[r2SCAN meta-GGA] Rb4AuICl2 [#10]: Frohlich mass (hole) = 3.0 m_e, Frohlich mass (electron) = 0.74 m_e
[r2SCAN meta-GGA] HgCd3S4 [P-43m]: Frohlich mass (hole) = 0.73 m_e, Frohlich mass (electron) = 0.12 m_e